Calculations on the gas-phase reaction of IrCl3 with N2H4 giving the oxidative-addition product Ir(NH2)2Cl3 with r2SCAN-D4//ωB97X-D3(BJ) (remark: the same calculation in ωB97M-V missed its lab check on transition metals' reaction enthalpies; strong spin-orbit coupling is left out) yield a reaction enthalpy at 298 K of -306.7 kJ/mol. Calculations on the gas-phase reaction Sb(N(CH3)2)3 + Si2H6 → SbH(N(CH3)2)2 + CH3N(CH3)SiH2SiH3 with PBE0-D3(BJ)//ωB97X-D3(BJ) (remark: not checked against measurements) yield a reaction enthalpy at 298 K of -26.0 kJ/mol.